First-principles data

formula  case  theory  remark  result
the reaction CH3C(CH3)CH3* → CH3C(CH2)CH3* + H* on Al-terminated RuAl(100)  -  r2SCAN+rVV10//rev-vdW-DF2  the same calculation in rev-vdW-DF2 missed its lab check  transition-state energy relative to the adsorbed reactant 1.53 eV
solution-phase equilibrium C₃H₅NO₂S²⁻ + [Co(H₂O)₆]²⁺ ⇌ [Co(C₃H₅NO₂S)(H₂O)₃]⁰ + 3 H₂O (solvent: water)  ligand, in any protonation state: L-cysteinate  PBE0-D3(BJ)/SMD//B3LYP-D4 with no outer waters  the same calculation in ωB97M-V/SMD missed its lab check; the method's mean absolute error on like measurements is 8.8 log units  base-10 logarithm of the binding constant K at 25 °C 28.2